Calculated properties

TaMnPtRh (space group I-4m2, tetragonal) was studied in DFT (PBEsol), where its average DOS within approximately ±0.4 eV of the Fermi level equals 0.724 states/eV per atom, its G<sub>Hill</sub> equals 120.7 GPa, its Young's modulus E in the Hill approximation equals 309.4 GPa, its highest Γ-point phonon frequency of the simulation cell equals 234.3 cm-1, its largest single-site spin moment (m<sub>max</sub>) equals 2.799 Bohr magnetons and its Hill-averaged Poisson ratio equals 0.282. ScHfCoZn (space group P4mm, tetragonal) (in the ferromagnetic phase) was studied in TASK, where its average DOS within approximately ±0.4 eV of the Fermi level equals 0.446 states/eV per atom and its spin polarization near E<sub>F</sub> equals 15.68 %. Mo<sub>3</sub>AsP<sub>2</sub> (space group R32, rhombohedral) (42% unlike-species pairs, R32 ordering) was studied in r2SCAN meta-GGA, where its average DOS within approximately ±0.4 eV of the Fermi level equals 0.407 states/eV per atom and its E − E(R32 order, 67% unlike pairs) equals -11.27 meV/atom. AgCuSnTe<sub>3</sub> (space group P2<sub>1</sub>/m, monoclinic) was studied in DFT (PBEsol), where its average DOS within approximately ±0.4 eV of the Fermi level equals 0.441 states/eV per atom. CoRuNi<sub>16</sub> (space group C2/m, monoclinic) was studied in HSE06 hybrid DFT (remark: doubtful: the run may have ended in a false, metastable or unconverged electronic or spin state), where its average DOS within approximately ±0.4 eV of the Fermi level equals 0.274 states/eV per atom, its spin polarization near E<sub>F</sub> equals -24.57 % and its largest single-site spin moment (m<sub>max</sub>) equals 2.192 Bohr magnetons. La<sub>3</sub>YAu<sub>4</sub>Pb<sub>4</sub> (space group C2/m, monoclinic) (in the unit cell of La<sub>3</sub>YAu<sub>4</sub>Ge<sub>4</sub>) was studied in r2SCAN meta-GGA, where its average DOS within approximately ±0.4 eV of the Fermi level equals 0.470 states/eV per atom. ordered Hf<sub>0.5</sub>Ti<sub>0.5</sub>Ir<sub>2</sub>Zn (space group I-4m2, tetragonal) (biaxially strained by -1.6% in the (001) plane) was studied in r2SCAN meta-GGA, where its average DOS within approximately ±0.4 eV of the Fermi level equals 0.342 states/eV per atom, its strain-induced change in total energy equals 0.749 meV/atom and its average in-plane normal stress (+ tensile, − compressive) equals -0.873 GPa. C<sub>2</sub>H<sub>4</sub>Sb<sub>4</sub> (space group P2<sub>1</sub>/c, monoclinic) (biaxially strained by +2% in the (010) plane) was studied in r2SCAN meta-GGA, where its average DOS within approximately ±0.4 eV of the Fermi level equals 0.145 states/eV per atom.